compound	symmetry	system	functional	computed band gap [eV]
HfZrO4	Pmmn	(010) surface, 5.4 Å film	HSE06@PBE	4.39
GaAl2P3	-	(010) surface slab, parent-cubic {110} orientation, thickness of about 12 Å, with replacement of the outermost phosphorus by nitrogen	HSE06@PBE	1.50
RuNi	-	(101) film, about 8 Å thick ({111} on the underlying cubic axes), with Al for the outermost Ni	LDA (VWN)	0.00
ZnHfO3 (11-20) surface	No. 161	slab thickness = 5.3 Å	PBEsol	2.72